compound  space group  case  theory  remark  result
HfO2  Pca21  vacancy of O, charge +1, spin 1/2, on the O site with 3 Hf at a mean 2.10 Å, about C1 symmetry, nucleus: Hf with 6 O at 2.01 to 2.22 Å, 3.95 Å from the atom with the most spin  r2SCAN on HSE06 geometries  the electron may be partly the host's own  spin density integrated over the atom's Voronoi cell 0.145 electrons
diamond cubic Si  -  complex of the Fe interstitial and a substitutional Zn impurity, charge -1, spin 3/2, about C3v symmetry, nucleus: Si with 4 Si at 2.34 to 2.36 Å, 4.8 Å from the atom with the most spin, mean of 3 alike  PBEsol on HSE06 geometries  -  spin density integrated over the atom's Voronoi cell 0.018 electrons
4H-SiC  P63mc  Fe on Si's site, 4H polytype, charge -1, spin 5/2, on the hexagonal site of Si, about C3v symmetry, nucleus: C with 3 Si at 1.84 to 1.85 Å and 1 Fe at 2.01 Å, 2.01 Å from the atom with the most spin  r2SCAN on HSE06 geometries  -  spin density integrated over the atom's Voronoi cell 0.154 electrons
α-quartz SiO₂  P3₂21, No. 154  complex of P substituting for Si and C substituting for O, charge 0, spin 1/2, about C1 symmetry, nucleus: Si with 3 O at 1.62 to 1.63 Å and 1 C at 1.77 Å, 1.77 Å from the atom with the most spin  r2SCAN on HSE06 geometries  -  spin density integrated over the atom's Voronoi cell 0.017 electrons
ordered Hf₀.₅Zr₀.₅O₂  Pc, No. 7  N interstitial, polar orthorhombic phase, Hf and Zr in alternate (001) planes, charge +2, spin 1/2, about C1 symmetry, nucleus: Hf with 7 O at 1.97 to 2.27 Å and 1 N at 2.37 Å, 2.37 Å from the atom with the most spin  hybrid DFT (HSE06)  -  spin density integrated over the atom's Voronoi cell 0.014 electrons; d contribution to the site's PAW-sphere spin magnetisation 0.010 electrons